DFT results

NbTaC [P3m1, No. 156], (112̄0) surface, 7.8 Å film by GGA-PBE → density of electronic states g(E) within roughly 0.2 eV on either side of the Fermi level 0.625 states/eV per atom
Ba3SrZr4O12 [Pm] by SevenNet-l3i5 (machine-learned potential) → v_t (polycrystal) 3.658 km s⁻¹, elastic Debye temperature θ_D 489.8 K